Compound	Space group	Case	Method	V/N [Å3/atom]
Na2TaNbO6	P4/m	-	PET-OMAD-S (machine-learned potential)	11.9
CdLi3	Fm-3m	-	GGA-PBEsol	17.7
Ni4GeSi3	Pm	-	GGA-PBE	12.6
Ga3AlN2Sb2	Cm	-	GGA-PBEsol	18.0
In2YLuO6	P3m1	at 9 GPa	PET-OMat-S (machine-learned potential)	12.3
VTiNb2O8	Cm	-1.6% biaxial strain in the (001) plane	GGA-PBEsol	12.3
SnZnN2	R3m	+0.75% biaxial strain in the (11-20) plane	SevenNet-0 (machine-learned potential)	14.2
Al5Ga2As7	C2	+1.5% biaxial strain in the (100) plane	GFN1-xTB (tight binding)	22.6